Q: What does MS2 give for IrCu3Al8 [C222] (remark: doubtful: it includes the strain energy of another functional's geometry)?
A: The E_f is -0.31 eV per atom.

Task: estimate the PBE+D3(BJ) result for VSSe [P3m1, No. 156] ((0001) biaxial strain, ε = +1.6%).
Answer: strain perpendicular to the (0001) plane -1.265 %